Task: estimate the r2SCAN+rVV10 result for a 2-atom cluster of ruthenium on an α-cristobalite SiO2(101) slab terminated with 4.9 single silanols nm⁻² (lowest flat-lying form) (remark: the flat form isn't level).
Answer: r_min(Ru-Ru) within the cluster 2.13 Å, shortest adsorbate–O(surface) distance 2.24 Å, total Bader charge of the cluster 0.09 e, net spin magnetisation of the cluster by Hirshfeld partitioning 4.0 μB and adhesion energy from a single-point free-cluster reference at the supported geometry (positive if bound) 1.25 eV

Q: What does PBEsol give for Ru_5 cluster on the clean distorted cubic TaN(100) surface (lowest flat-lying form) (remark: a soft, vacancy-free slab, unlike the real crystal)?
A: The r_min(Ru-Ru) within the cluster is 2.44 Å, the shortest adsorbate–N(surface) distance is 1.96 Å, the total Bader charge of the cluster is -1.46 e, the net spin magnetisation of the cluster by Hirshfeld partitioning is 0.0 μB and the adhesion energy from a single-point free-cluster reference at the supported geometry (positive if bound) is 15.80 eV.